Calculated properties

Q: What does r2SCAN give for MgCdHg2Se4 (R3m) (40% unlike-species pairs, R3m ordering)?
A: The V/N is 29 Å³/atom.

Q: What does vdW-DF-C09 give for Al5B2P2As5 (R3m)?
A: The electron effective mass is 0.27 mₑ.